Calculated properties

orthorhombic SnGeO4(010) slab (Cmmm, #65), slab thickness = 13.3 Å by GGA-PBEsol → ionisation energy 7.5 eV
monoclinic ZrHf5N6(100) slab (C2/m, #12), slab thickness = 14.5 Å by r²SCAN → DOS within ~0.2 eV of E_F 0.375 states/eV per atom
Lu2O3 (P-3m1), (0001) surface, 11.3 Å film by GGA-PBEsol → ionisation energy 6.7 eV
monoclinic In2Cu2STe3 (C2, #5) by PET-MAD-S 1.6 (machine-learned potential) → B_0 52 GPa
monoclinic TiZrN2(010) slab (C2/m, #12), slab thickness = 9.3 Å by GGA-PBEsol → E_surf 2.7 J/m²
trigonal AlIn2P2As(11-20) slab (P3m1, #156), slab thickness = 4.1 Å by HSEsol → EA 3.5 eV
orthorhombic SnCSi22 (Amm2, #38) by GFN1-xTB (tight binding) (remark: doubtful) → conduction-band effective mass 0.38 mₑ
orthorhombic LaSO(110) slab (Cmce, #64), slab thickness = 13.4 Å by GGA-PBE → EA 1.7 eV